DFT results

| Crystal | Space group | Case | Method | Remark | Result |
|---|---|---|---|---|---|
| V<sub>2</sub>Si<sub>4</sub>O<sub>11</sub> | P-1, No. 2 | temperature: 300 K | r²SCAN+U | - | lattice thermal conductivity within one 100 nm grain (a) 3.0 W/(m K); lattice thermal conductivity within one 100 nm grain (b) 2.0 W/(m K); lattice thermal conductivity within one 100 nm grain (c) 2.4 W/(m K) |
| silver zinc gallium telluride (AgZn<sub>2</sub>GaTe<sub>4</sub>) | I-42m, No. 121 | - | r²SCAN+rVV10 and r²SCAN | - | electron Frohlich coupling 0.181; electron polaron binding 4.4 meV; electron polaron mass 0.10 m_e; hole Frohlich coupling 0.368; hole polaron binding 8.9 meV; mean longitudinal polar phonon 24 meV |
| copper indium sulfide (CuInS<sub>2</sub>) | Pna2<sub>1</sub>, No. 33 | - | r2SCAN | - | rms displacement at 298 K (S, a) 0.102 Å; rms displacement at 298 K (S, b) 0.101 Å; rms displacement at 298 K (S, c) 0.098 Å |
| Cu2ZnSiTe2S2 | C2 | - | r²SCAN+SOC | The undoped crystal's own electrons and holes change the coefficient by 10 μV/K or more up to 10¹⁸ per cm³ at 900 K, and the second set's often at heavier doping and lower temperature too. Those values hang on the gap, and on giving electrons and holes the same relaxation time. r2SCAN usually makes a gap too narrow. HSE06 gives these bands a gap of 1.66 eV | undoped Seebeck coefficient (600 K) -568 μV/K; undoped Seebeck coefficient (900 K) -387 μV/K |